[r2SCAN+rVV10 on rescaled rev-vdW-DF2 geometries] Sb filling a single Rh vacancy 0.5 Å beneath the MnP-type RhSi(011) surface with Si termination, b < a < c setting, Sb relaxes off-site (remark: the same calculation in rev-vdW-DF2 missed its lab check on pure metals; metastable, as the impurity lies lower away from the site): ΔE_sub (Sb from SbH3(g) − 3/2 H2(g), Rh to Rh(s)) = 0.09 eV
[hybrid DFT (HSE06)] single F-for-O substitution in amorphous-phase Ga2O3, at an O site with original Ga–O bond lengths of 1.83, 1.93 and 1.95 Å, E_F at the CBM, referenced to ½F2 and ½O2 (remark: a learned potential made the glass; not checked against measurements; one site in one model): formation energy of the defect in the +1 charge state = 0.26 eV, formation energy of the defect in the -1 charge state = 0.95 eV
[PBEsol on HSE06 geometries] InGaZnO4 (P2/m, no. 10), Rh-for-Ga substitution (Rh(Ga)), Ga and Zn ordered in rows, charge +1, spin 1/2, about Cs symmetry, nucleus: In with 6 O at 2.16 to 2.23 Å, 4.98 Å from the atom with the most spin, mean of 2 alike (remark: the isotropic part lacks core polarization): isotropic part of the ¹¹⁵In hyperfine interaction = 4.36 MHz, ¹¹⁵In anisotropic HF coupling A_aniso (A∥ = A_iso + 2A_aniso) = 0.21 MHz
[HSE06+D3(BJ)//r2SCAN+rVV10] 6-atom rhodium nucleus on the clean α-MoO3(010) surface, prior to any reaction with the substrate (remark: the same calculation in r2SCAN+rVV10 missed its lab check; an atom lies within the surface; the program warned about an electronic state): energy of the heaped or upright form less the flat-lying form = -0.49 eV
[LDA on r2SCAN+rVV10 geometries] polar tetragonal (P4mm) PbTiO3(001) slab between the (001) faces of two short-circuited vanadium electrodes, single-domain PbO-terminated slab, 17 cation layers thick, bcc V constrained to the slab's in-plane lattice, abrupt contacts (remark: not checked against measurements; the electrode is strained by up to 7.9%; carriers spilled into the film in r2SCAN+rVV10, so barriers and fields reflect a pinned band edge, not the interface): electric field across the film thickness (negative when opposing the polarisation) = 0.1 MV/cm
[ωB97M-V/SMD//B3LYP-D4] formation of Si(OH)2(SiH3)(SnH3) and H2 from H2O and SiH(OH)(SiH3)(SnH3) in aqueous solution, in pure water, 1 M undissociated molecules, continuum solvation only (remark: checked against only a few measurements): Δ_rG(25 °C) = -74.1 kJ/mol, electronic reaction energy = -61.2 kJ/mol
[PBEsol + Boltzmann transport with a constant mean free path] D022 Al3Hf, crystal structure from r2SCAN (remark: not checked against measurements): transverse orbital magnetoresistance Δρ/ρ at Bλ = 100 T nm (averaged over three axes) = 0.61 %, transverse orbital magnetoresistance Δρ/ρ at Bλ = 1000 T nm (averaged over three axes) = 24 %, longitudinal orbital MR (three-axis average, field × mean free path = 100 T nm) = 0.27 %, longitudinal orbital MR (three-axis average, field × mean free path = 1000 T nm) = 9.5 %
[hybrid DFT (HSE06)] LaPtGa (Pnma), r2SCAN structure, axes b < a < c: G/A (ballistic) across (111) = 0.336 ×10¹⁵ S/m²
[DFT (r2SCAN)] amorphous In-Zn oxide (In:Zn = 5:1), O atom (bonded to 4 In; 2.96 Å from the defect) at interstitial H (charge -1; as H on metal; nearest metals In at 1.8 Å, In at 2.6 Å, In at 2.7 Å, In at 3.0 Å and In at 3.1 Å) (remark: such values missed their lab check; a learned potential made the glass; usually not the lowest form at this charge): C_Q(¹⁷O) = -1.84 MHz, quadrupolar asymmetry = 0.16
[PW6B95-D3(BJ)//ωB97X-D3(BJ)] the gas-phase abstraction SnCl4 + SiH3 → SnCl3 + SiH3Cl (remark: the same calculation in ωB97M-V missed its lab check on activation energies): enthalpy of activation at 298 K (doublet pathway, from separated reactants) = -8.0 kJ/mol
[r2SCAN+rVV10] polar orthorhombic (Pca21) HfO2 with Sn on 6.25% of the cation sites and uncompensated vacancies on 1.56% of the O sites, stress-free, one quasi-random Hf30Sn2O63 cell (remark: not checked against measurements): a lattice parameter = 5.243 Å, b lattice parameter = 5.008 Å, lattice parameter c = 5.054 Å
[DFT (r2SCAN)] amorphous multicomponent oxide with In, Ga and Zn cations in a mole ratio of 2:1:1, O atom (bonded to 1 In, 1 Ga and 1 Zn; 3.50 Å from the defect) at interstitial H (charge +1; as a hydroxyl; nearest metals Zn at 2.4 Å, Ga at 2.5 Å, In at 2.6 Å, In at 2.7 Å and In at 2.7 Å) (remark: not checked against measurements; a learned potential made the glass; without the cell's charged background, about 0.2 eV higher per unit of positive charge; with the core hole its sign may differ): initial-state contribution to the O 1s binding energy shift from the average over O atoms in the defect-free film = -0.18 eV, change in the atom's initial-state O 1s binding energy on introducing the defect = 0.03 eV